First-principles data

formula & system & method & remark & result \\
\hline
hydroxylated rutile SnO$_2$ (110) surface with terminal and bridging OH densities of 4.7 and 4.7 nm⁻² respectively & reaction O-H* + InMe3 → O-InMe2* + CH4 (first ligand exchange), 1.29 nm² surface cell & transition-state theory on r2SCAN+rVV10 & this method missed its lab check on barriers; other bonds change too; sensitive to the slab's thickness & log10 r (r in s⁻¹ per free site), from the gas phase at 1 Torr and 400 °C 4.2; base-10 logarithm of the rate constant (s⁻¹) at 100 °C, with the adsorbed state as the initial state 9.5; base-10 logarithm of the rate constant (s⁻¹) at 200 °C, with the adsorbed state as the initial state 9.8; base-10 logarithm of the rate constant (s⁻¹) at 300 °C, with the adsorbed state as the initial state 10.0; base-10 logarithm of the rate constant (s⁻¹) at 400 °C, with the adsorbed state as the initial state 10.2 \\
β-Si3N4(0001) with 6.0 NH2 and 6.0 NH per nm² & band of the rock of CH3 bonded to N (the 3rd highest in wavenumber of 3 such; 4 modes per cell) at the reacting site before the step N-Hf(NH2)(NMe2)2* + NH3 → N-Hf(NH2)2(NMe2)* + HNMe2 (earlier: Hf(NMe2)4 binds at N-H and loses NMe2 as HNMe2, then NH3 replaces the grafted group's NMe2 with NH2, releasing HNMe2), 1.5 nm² cell & rev-vdW-DF2 & not checked against measurements & infrared band strength per cell for out-of-plane polarisation 1.7 km/mol \\
reaction of adsorbed ZrF$_4$ with adsorbed AlH$_3$ to adsorbed AlH$_3$F and adsorbed ZrF$_3$ on Al-terminated D0₂₃-ZrAl$_3$(110) & - & optB88-vdW//rev-vdW-DF2 & this method puts whole depositions too far uphill & reaction energy with each species adsorbed separately 0.96 eV \\
interstitial H near the interface of amorphous SiO2 on β-Ga2O3(-201) & 1.5 Å into the amorphous SiO2 from interface 2, bonded to 1 O at charge +1, bonded to 1 Ga at charge -1 & HSE06 hybrid DFT & one site in one model; one charge is only metastable; the H stays a proton, with its electrons on the stack's own atoms; this method missed its lab check; includes rebonding & vertical level above valence band of β-Ga2O3 (charge 0 to +1) 2.52 eV; lattice relaxation energy following the vertical 0 → +1 transition 2.05 eV; ΔQ (+1/0) 9.0 amu^½ Å \\
H-terminated Ge(111) (one H per surface Ge atom) & etch step (*Ge)GeH3 + *Ge-H → *Ge + *Ge + GeH4(g) (GeH4 leaving, with a neighbour's H; once the site has reacted with 2 H2), 1.25 nm² surface cell & transition-state theory on r2SCAN+rVV10 & this method missed its lab check on barriers & barrier-crossing rate constant at 25 °C, expressed as log10(k/s⁻¹) -6.6; barrier-crossing rate constant at 250 °C, expressed as log10(k/s⁻¹) 2.2; barrier-crossing rate constant at 600 °C, expressed as log10(k/s⁻¹) 6.9 \\
Si(110), with one H on each top Si atom & etch step (*Si)(*SiH)SiH2 + H(g) → (*Si)SiH3 + *SiH• (H• breaking the Si-Si chain bond; once the site has reacted with 1 H2), 1.25 nm² cell & HSE06-D3(BJ)//r2SCAN+rVV10 with a ωB97M-V cluster correction & not checked against measurements & ΔE (separated reactants → product) -0.98 eV \\
aqueous reaction in which water, with the help of ethane-1,2-diamine, splits the Si–C bond of Si(OH)$_2$F–CH$_3$ (a cluster model of a low-dielectric-constant organosilicate) & 3 additional explicit water molecules, 1 M etchant, associative mechanism & PBE0-D3(BJ)/SMD//B3LYP-D4 & this method missed its lab check & G$_{rel}$ of the reactant complex (RC) at 25 °C, with the infinitely separated reactants set to zero -6.5 kJ mol⁻¹; free energy of activation from the separated reactants to the first transition state at 25 °C (Si–O bond formation with 2 hydrogen transfers) 48.1 kJ mol⁻¹; Gibbs free energy of the intermediate (adduct) relative to the separated reactants at 25 °C 28.2 kJ mol⁻¹; Gibbs free energy of TS2 (Si–C bond cleavage with 2 H transfers) relative to the separated reactants at 25 °C 127.8 kJ mol⁻¹; Gibbs energy ΔG of the post-reactive complex relative to the reactants at infinite separation (25 °C) -90.7 kJ mol⁻¹ \\
bare Pt(111) substrate & ordered monolayer of the phosphonic acid C7H9O3P (R-PO(OH)2 → RPO3H* + ½ H2, R = benzyl), 4.28 molecules/nm², 2 per cell & rev-vdW-DF2 & this kind of calculation missed its lab check; such tilts were far too large & mean chain tilt from the substrate normal 50 deg \\
the aqueous oxidation of the Si-H bond of SiH(NH2)2-H (a cluster model of hydrogen-rich nitride or polysilazane) by H2O2 & 3 further explicit waters, etchant at 1 mol/L, multistep oxidation & r2SCAN-D4/SMD//B3LYP-D4 & this method missed its lab check & free energy of activation ΔG$_{act}$ (25 °C, max. rise from reactants or any prior minimum) 64.5 kJ mol⁻¹; log₁₀(k$_{TST}$/s⁻¹) per bond (25 °C, [etchant] = 1 M) 1.5 \\
rearranged form of fluorinated α-Al2O3(1-102), with terminal F and bridging F, after adsorbing 4.9 HF per nm² & 1.22 nm² surface cell & r2SCAN+rVV10 & a rebuilt layer, which a real surface needn't reach & initial-state mean Bader charge of the surface aluminum atoms that go on to bond 1 added F 2.59 e; post-modification mean Bader charge of surface Al bound to 1 added F 2.62 e; mean bond distance ⟨r⟩ before surface treatment for the surviving backbonds to F and O of a surface Al atom to which the treatment attaches 1 new F 1.818 angstrom; avg. length of intact Al–F/Al–O back bonds, after modification, surface Al with 1 added F 1.897 angstrom \\
In-Ga-Zn oxide (amorphous, 10:1:1 metal atomic ratio) & Zn atom (bonded to 5 O; 3.71 Å from the defect) at an O vacancy (charge +2; the missing O was bonded to 3 In and 1 Ga; nearest metals Ga at 2.0 Å, In at 2.3 Å, In at 2.4 Å, In at 2.9 Å and In at 3.5 Å) & HSE06 on r2SCAN geometries & such values missed their lab check; a learned potential made the glass; includes a lasting rearrangement of the glass & ⁶⁷Zn C_Q 14.0 MHz \\
a-In-Zn-O (cation ratio In:Zn = 1:3) & O atom (bonded to 2 In and 1 Zn; to 2 In and 2 Zn without the defect; 3.33 Å from the defect) at interstitial H (charge +1; as a hydroxyl; nearest metals Zn at 2.4 Å, In at 2.5 Å, Zn at 2.5 Å, In at 2.6 Å and Zn at 3.0 Å) & r2SCAN meta-GGA & such values missed their lab check; a learned potential made the glass & ¹⁷O quadrupole coupling C_Q (eQV_zz/h) 2.78 MHz; EFG asymmetry parameter η 0.68 \\
decomposition of surface-bound H$_2$ to 2 surface-bound hydrogen atoms on Ir(111) already carrying 5.8 N per nm² & surface cell area 1.03 nm² & RPBE//rev-vdW-DF2 & not checked against measurements; a stray imaginary mode, so a lower structure may lie near & reaction energy with each species adsorbed separately -0.63 eV \\
hydroxylated ($\bar{1}$11) face of monoclinic-phase ZrO$_2$ bearing 4.5 bridging OH groups per square nanometer & Zr atom (bonded to 4 N, and to 2 O of the surface) of intact adsorbed Zr(NEtMe)4, adsorbed at an areal density of 0.75/nm² & PBEsol ΔSCF on r2SCAN+rVV10 geometries & its lab check passed, but had no case like this; its calibration, in a metal, may not carry over; a bond of the surface opens; less sure for a transition metal in a compound & BE(Zr 3d5/2) relative to E$_{vac}$ of the surface prior to adsorption (single-line experimental calibration) 185.39 eV \\
α-cristobalite SiO$_2$(101) surface with a single-silanol density of 4.9 nm⁻² & reaction O-Cu(acac)* + HCOOH → O-Cu(O2CH)* + Hacac (co-reactant's ligand exchange; following O-H* + Cu(acac)2 → O-Cu(acac)* + Hacac; the grafted Cu is bonded to one O of the surface), 1.63 nm² surface cell & r2SCAN+rVV10 & - & TS distance between the H and O atoms that become bonded 1.15 angstrom; TS distance between the Cu and O atoms that become bonded 2.02 angstrom; d(O–H) at the TS (bond cleaved) 1.29 angstrom; transition-state interatomic distance of the Cu–O bond broken in the reaction, smaller of two values 1.95 angstrom; transition-state interatomic distance of the Cu–O bond broken in the reaction, larger of two values 1.99 angstrom; lower bound on ν‡ (imaginary mode, absolute value) 840 cm⁻¹ \\
reaction Ru(EtCp)2* → Ru(EtCp)* + (EtCp)* on Ru(10-15) precovered with 11.8 H per nm² & surface cell area 1.69 nm² & harmonic transition-state theory on optB88-vdW//rev-vdW-DF2 & the same calculation in rev-vdW-DF2 missed its lab check on clean surfaces' barriers; may be too fast, as any rise to the separated fragments isn't counted & common logarithm of the reaction probability per surface collision from the gas phase at 300 °C, layer blocking not included 0.0 \\